AsPSe3 (P3, trigonal), gap: HSE06, wavelength: 589, thickness: 50 by r2SCAN with independent particles and HSE06's gap, at long wavelengths => zero-frequency IPA refractive index n(0) 3.78, long-wavelength birefringence in the independent-particle approximation 0.355
PbSnCl2F2 (Pmn21) by r2SCAN+rVV10 => V/N 20.4 Å3/atom
TlSnTe2 (R-3m) by r2SCAN+rVV10 => V/N 32.2 Å3/atom
ThPdIn (P-62m, hexagonal) by r2SCAN+rVV10 => ω_p (maximum over directions) 3.54 eV, largest minus smallest principal plasma frequency 1.09 eV
ZnThN2 (P63/mmc, hexagonal), temperature: 300 by Boltzmann equation in PET-MAD, on a structure that the potential relaxed and DFT didn't => off-diagonal fraction κ_OD/κ_L at 300 K (phonon Boltzmann transport, MLFF) 1 %, four-phonon scattering fraction for heat-carrying phonons at 300 K (BTE, MLIP) 6 %, Λ at κ_cum/κ_L = 0.5 (MLP-based phonon BTE, 300 K) 80.4 nm
CdSiSe2S (C2221) by r2SCAN with independent particles and HSE06's gap, at long wavelengths => long-wavelength birefringence in the independent-particle approximation 0.041, zero-frequency IPA refractive index n(0) 2.34
NbNiTl (F-43m) by HSE06 with spin-orbit coupling => HSE06+SOC band gap 0.17 eV, E_inv (HSE06, negative for inverted bands) -0.17 eV, HSE06 topological band gap 0.17 eV
Cs2HgS (R3m) by r2SCAN+rVV10 => calculated density 4.45 g/cc, formation energy ΔE_cp relative to the most competing phases 143 meV per atom, E_coh 2.17 eV per atom
Li2SeCl6 (P1), gap: HSE06, wavelength: 589, thickness: 500 by r2SCAN+rVV10 with independent particles and HSE06's gap => independent-particle electronic dielectric constant 4.60
Ti2GeN4 (Fd-3m) by r2SCAN meta-GGA => E_form -1.12 eV per atom
LiVN2 (R-3m, rhombohedral) by r2SCAN meta-GGA => calculated density 4.09 g/cc, formation energy ΔE_cp relative to the most competing phases 91 meV per atom, E_coh 4.88 eV per atom
Lu2C3Cl2 (I4/mmm, tetragonal) by r2SCAN+D4 => E_form -0.85 eV per atom
Rh3HgInS2 (R-3m, rhombohedral) by PBEsol with the coupling to phonons => linear specific heat coefficient 10.83 mJ/(mol K²)
KRh2As2 (I4/mmm, tetragonal) by r2SCAN+rVV10 => calculated density 6.26 g/cc, formation energy ΔE_cp relative to the most competing phases -116 meV per atom, E_coh 4.43 eV per atom, DOS at E_F 0.29 per eV per atom
Pb2PoSe (R-3m, rhombohedral) by r2SCAN, of the electrons alone, at long wavelengths => refraction index 4.880, optical birefringence 0.121
orthorhombic CaZrO3 (Pnma) by r2SCAN meta-GGA => calculated density 4.62 g/cc, formation energy ΔE_cp relative to the most competing phases -20 meV per atom, E_coh 6.85 eV per atom [experiment: density 4.621 g/cm³ (perovskite type, X-ray cell volume)]
Cu3Sb (copper(I) antimonide) (I4/mmm, tetragonal) by r2SCAN meta-GGA => net spin moment 0.00 Bohr magnetons per atom
PtSnS (P213, cubic) by r2SCAN+rVV10, averaged at 300 K => ⟨m_h*⟩ 0.38 m_e
LuNi2In7 (I4/mmm, tetragonal) by r2SCAN meta-GGA => spectrally averaged (700–1350 nm) volume-normalised absorption of a small nanosphere in water 4.1 μm² per μm³, spectrally averaged (400–700 nm) volume-normalised absorption of a small nanosphere in water 12.2 μm² per μm³
ThPtGe (P63/mmc, hexagonal) by r2SCAN meta-GGA => net spin moment 0.00 Bohr magnetons per atom
RbBa3S4 (Pm-3m, cubic) by r2SCAN meta-GGA => net spin moment 0.12 Bohr magnetons per atom
CsNi2In9 (P6/mmm, hexagonal) by r2SCAN meta-GGA => intraband plasma energy at the r2SCAN level 3.68 eV, r2SCAN square-wire resistivity ρ (w = 8 nm, T = 300 K) 28.0 μΩ cm, ρ_ph(77 K) from Ziman's formula with r2SCAN 5.20 μΩ cm, temperature coefficient of the phonon-limited resistivity at 300 K in r2SCAN 0.34 % per K, Drude mean free time of electrons at 300 K from the r2SCAN functional 14.6 fs, ρ_max/ρ_min over crystal directions in r2SCAN 2.16
K2In2Al3F13 (P-1, triclinic) by r2SCAN+rVV10 => V/N 14.2 Å3/atom
CaMgP2O7 (calcium magnesium diphosphate) (C2, monoclinic) by r2SCAN meta-GGA (remark: without LO-TO splitting) => maximum zone-center phonon frequency (no LO-TO splitting) 1133 cm-1
CsYZnSe3 (Cmcm) by r2SCAN+rVV10 => electron effective mass 0.63 m_e
matlockite-type barium fluoride iodide, temperature: 300 by Boltzmann equation in PET-MAD, on a structure that the potential relaxed and DFT didn't => average lattice thermal conductivity at 300 K from the Boltzmann transport equation with a machine-learned potential 1.50 W/m·K, largest principal value of the lattice thermal conductivity tensor at 300 K (machine learning interatomic potential, phonon BTE) 1.81 W/m·K, lowest principal lattice thermal conductivity (LTC) at 300 K from a phonon BTE calculation with a machine learning potential (MLP) 0.88 W/m·K, ratio of κ_L along the most conductive direction to that along the least conductive at 300 K (Boltzmann transport, ML interatomic potential) 2.05, directionally averaged lattice thermal conductivity κ_L of the isotopically pure crystal at 300 K from the phonon BTE with an ML potential 1.50 W/m·K, average phonon linewidth as a percentage of frequency at 300 K from a BTE calculation with a machine learning potential (MLP) 4.0 %
hexagonal molybdenum monophosphide by DFT (PBEsol) => PBEsol orientation-averaged coefficient of linear thermal expansion α at 300 K in the full quasiharmonic approximation 5.5 10⁻⁶/K, degree of compensation of positive thermal expansion by NTE modes at T = 300 K, calculated with PBEsol 0.0 %
IrBeSi (F-43m, cubic) by r2SCAN meta-GGA => calculated E_gap 0.00 eV
CaScCo4Si4 (P4/mmm, tetragonal) by r2SCAN meta-GGA => ω_p,mid/ω_p,max (principal values) 0.78, color coordinate difference a* − b* 7
YPaIr2Ge4 (Immm, orthorhombic), wavelength: 633, thickness: 10 by PBEsol, from the optical spectrum => free-carrier plasma frequency ω_p 2.23 eV
SrPbO3 (strontium metaplumbate) (R3c, rhombohedral) by r2SCAN, of the electrons alone, at long wavelengths => refraction index 2.397, optical birefringence 0.010
LuMgPdPt (F-43m, cubic) by r2SCAN meta-GGA => solar absorptance of a flat surface 25 %, Q_LSP (−ε′/ε″) at 633 nm 1.19, optical reflectance for 633 nm light 72 %, visible light transmittance of a film 10 nm thick 46 %, difference in reflectivity between polarization directions at a wavelength of 633 nm 0 points, mean imaginary relative permittivity ε″ due to interband transitions in the 800–2500 nm range 37.3